Task: estimate the PBEsol ΔSCF on HSE06 geometries result for a Hf atom (bonded to 6 O at 2.00 to 2.23 Å; 2.7 Å from the defect's centre; 3.3 Å into the amorphous HfO2 from the interface) at an O vacancy (charge +2; 5.1 Å into the amorphous HfO2 from the interface) in a stack of HfO2 on Al2O3 (both amorphous) (remark: atoms' shifts narrowly missed their lab check; one small model of the interface; includes a wider rearrangement of the stack; the frozen core made Hf's shifts 21% too large in test molecules).
Answer: Hf 4f chemical shift relative to the same atom in the absence of the defect 0.25 eV, contribution of initial-state effects to the hafnium 4f XPS shift compared with the same atom without the defect 0.23 eV and final-state term of ΔEB(Hf 4f) relative to the same atom in the defect-free model 0.02 eV

Task: estimate the ωB97M-V/SMD//B3LYP-D4 with 12 explicit outer waters result for [Ba(C2H7O7P2)(H2O)6]+ in water (dodecahedral, singlet, ligand bound by 2 phosphoryl O, protonated at alcohol O and phosphoryl O ×3; ligand, in any protonation state: 1-hydroxyethane-1,1-diphosphonate).
Answer: total charge on the outer waters from IAO population analysis 0.33 e

Task: estimate the r²SCAN-D4/SMD//B3LYP-D4 result for the reaction of H2O2 with GeF(OH)(GeH3)2 in water to give H2O and GeF(OH)(GeH3)(OGeH3) (undissociated molecules at 1 mol/L in pure water, no explicit solvent) (remark: checked against only a few measurements).
Answer: change in Gibbs energy on reaction at 25 °C -370.0 kJ/mol

Task: estimate the r2SCAN result for Y on Al's site next to a vacancy of Al in alpha-Al2O3 in R-3c (charge -3) (remark: such values missed their lab check, which had only other elements).
Answer: Al 2p EB(defective) − EB(pristine) in the initial-state picture for an atom 0.9 Å from the defect centre -1.11 eV, Al 2p EB(defective) − EB(pristine) in the initial-state picture for an atom 3.9 Å from the defect centre -1.63 eV and Al 2p EB(defective) − EB(pristine) in the initial-state picture for an atom 5.0 Å from the defect centre -1.61 eV